compound  system  theory  remark  abs. face-to-face vacuum-level offset [eV]
Pca2_1 Hf0.5Zr0.5O2 (010) slab in vacuum (6 cation layers)  1:1 replacement of O with NH on both faces, 2 per face per 27 Å² cell, Hf and Zr occupying alternate planes, polar along c  LDA on r2SCAN+rVV10 geometries  not checked against measurements; sensitive to the arrangement of H  0.02
Pca2_1 ZrO2 (100) slab in vacuum (6 cation layers)  polar c axis, 1 × (3 O → 2 N) per 26 Å² cell on each surface  PBEsol on r2SCAN+rVV10 geometries  not checked against measurements  0.00